formula	method	remark	electronic DOS in a window of about ±0.2 eV centered on the Fermi energy [states/eV per atom]
zinc-blende SnGe	r2SCAN+rVV10	doubtful	0.013